According to r2SCAN molecular dynamics, a recoiling N atom in GaN in P63mc (wurtzite structure, bonded to 4 Ga, 192-atom cell at 0 K, kicked about 3° off [11-20], 38° from pointing at a bonded neighbour, on a line that passes 0.2 Å from the N atom 3.2 Å ahead) (remark: may be off, as a trajectory didn't conserve energy well) has a farthest excursion of the struck atom (after a recoil of 14.3 eV) of 2.68 Å.